First-principles data

With PBEsol, we obtain for the CsCl-type RuAl Σ3 (111)[11̄0] symmetric tilt boundary with Ni replacing Al (number of solute atoms per unit GB area = 3.24 nm⁻²) a magnetic moment of the Ni solute of 0.00 μB.
Calculations on Ni at the Σ9 (221)[11̄0] symmetric tilt boundary in face-centred cubic Rh (Rh-site substitution, solute areal density 4.62 nm⁻²) with LDA (remark: the functionals differ on the solute's moment) yield a magnetic moment of the Ni solute of 0.00 μB.